Computed values

We ran r2SCAN+rVV10 on Cs$_{2}$Pd$_{2}$NpTe$_{4}$ in C2/m, #12 and found that its cesium electric field gradient (V$_{zz}$) is -6.99 ×10²¹ V/m², its electric field gradient asymmetry η at the cesium nucleus is 0.19, its magnitude of the Cs quadrupole coupling constant is 0.580 MHz, its highest ν$_{NQR}$(Cs) is 0.124 MHz, its palladium electric field gradient (V$_{zz}$) is -8.28 ×10²¹ V/m² and its electric field gradient asymmetry η at the palladium nucleus is 0.89.
When Ba3Ga2Se6 in C2/c is calculated with r2SCAN+rVV10, the gallium electric field gradient (V$_{zz}$) is 4.62 ×10²¹ V/m², the electric field gradient asymmetry η at the gallium nucleus is 0.95, the magnitude of the Ga quadrupole coupling constant is 19.1 MHz and the highest ν$_{NQR}$(Ga) is 10.9 MHz.